Computed values

HSE06 gives Zr₆B₂CS₃ in No. 12 a calculated band gap of 0.00 eV.

r2SCAN+rVV10 predicts that TlInCdGeSe₄ in No. 23 has a calculated band gap of 0.48 eV.

HISS predicts that MgLaCuZn in F-43m has a calculated band gap of 0.00 eV.

HSE06 gives Be2Si2AsP3 in Pm a calculated band gap of 0.63 eV.

r2SCAN gives Zr3Te in P4/mmm a calculated band gap of 0.00 eV.

LDA gives CaZn₂Bi₂ (10-11) in No. 164 (10.4 Å film) (remark: doubtful: the gap is so narrow that the bands may be crossed or inverted) a calculated band gap of 0.11 eV.

BEEF-vdW gives ScNiSi₃ (1 0 0) in No. 65 (3.8 Å film) a calculated band gap of 0.00 eV.

HSE06 gives MgAg₂SiTeS₃ in No. 8 a calculated band gap of 1.91 eV.

rVV10 predicts that a sheet of WSTe in Pm (2 layers) has a calculated band gap of 0.97 eV.

HSE06+D3 gives a sheet of HfSeH2 in R-3m (1 layer) a calculated band gap of 1.50 eV.

r2SCAN+SOC predicts that the (110) surface of ZrAg5 in C2/m (11.0 Å film) has a calculated band gap of 0.00 eV.

HSE06 gives La₃IrPd₂Sn₃ (10-10) in No. 189 (13.1 Å film) a calculated band gap of 0.00 eV.

HSE06 gives the (11-20) surface of Sc2N in R-3m (8.0 Å film) a calculated band gap of 0.00 eV.

HSE06 gives U₂W in No. 139 a calculated band gap of 0.00 eV.

PBEsol+DMFT gives CoPt₂Pd (1 1 0) in No. 123 (7.6 Å film) a calculated band gap of 0.00 eV.

HSE12s gives Ti₂Ru₃Ga (1 1 0) in No. 123 (8.6 Å film) a calculated band gap of 0.00 eV.

LDA gives MgPtIn (1 0 0) in No. 107 (5.2 Å film) a calculated band gap of 0.00 eV.

HSE06 predicts that the (100) surface of CaNiGe in P4/nmm (10.3 Å film) has a calculated band gap of 0.00 eV.

HSE06@PBE gives matlockite-type BaFI (1 0 0) (6.9 Å film) a calculated band gap of 4.08 eV.

AM05 predicts that Sr₂SiO₄ in No. 139 has a calculated band gap of 4.35 eV.

LDA gives Y2RhNiAl in Imm2 a calculated band gap of 0.00 eV.

r2SCAN gives Fe₁₂CoNiPt₂ in No. 139 a calculated band gap of 0.00 eV.

PBEsol+DMFT gives MnFeAl (1 0 0) in No. 129 (11.2 Å film) a calculated band gap of 0.00 eV.

HSE03 gives InSeO₃F (0 1 0) in No. 11 (10.2 Å film) a calculated band gap of 3.93 eV.

HSE06+D3 predicts that a sheet of Mo2SSe3 in Pmc21 (2 layers) has a calculated band gap of 1.73 eV.

r2SCAN predicts that NaMn₃O₆ (0 1 0) in No. 12 (8.4 Å film) has a calculated band gap of 1.11 eV.

HSE06 gives a (010)-oriented slab of Ti₅In (about 12 Å thick) a calculated band gap of 0.00 eV.

HSE06 predicts that Mg₅Cu in No. 189 has a calculated band gap of 0.00 eV.

HSE06 gives VCo₂Si₃ (11-20) in No. 160 (5.6 Å film) a calculated band gap of 0.00 eV.

HISS predicts that Fr₂NbBr₆ (1 1 0) in No. 225 (7.6 Å film) has a calculated band gap of 0.00 eV.

TASK predicts that HfZrTiSe6 in P312 has a calculated band gap of 0.66 eV.

HSE06 gives HfTiSi (0 1 0) in No. 62 (9.1 Å film) a calculated band gap of 0.00 eV.